DFT results

r²SCAN+rVV10 predicts that a surface Rh atom (bonded to H and 9 Rh, and to S of the adsorbate; 0.1 Å above the adsorbate-free surface's top heavy atom) beside reacted EtSH (split into C2H5S (on Rh) and H (on Rh)) on uncovered (111) face of rhodium (coverage 1.01 per nm²) (remark: other products may be lower) has a bond length Rh-H of 1.81 Å, a shortest bond length Rh-Rh of 2.70 Å, a longest bond length Rh-Rh of 2.77 Å and a bond length Rh-S (to the adsorbate) of 2.22 Å.